* InGaZnO4 with an amorphous structure, O atom (bonded to 2 Ga and 1 Zn at 1.83 to 2.15 Å), no defects, quench #2: r²SCAN (remark: such values missed their lab check; a learned potential made the glass; the sign means little, as η is near 1) ¹⁷O C_Q 4.16 MHz, EFG asymmetry parameter η 0.93